Calculated properties

| Formula | Space group | Case | Functional | Average DOS within approximately ±0.2 eV of the Fermi level [states/eV per atom] | Mean magnitude of the group velocity on the Fermi surface [10⁵ m/s] |
|---|---|---|---|---|---|
| Ag3Pd | I4/mmm | on the lattice of Ag3Cu | LDA | 0.296 | 10.23 |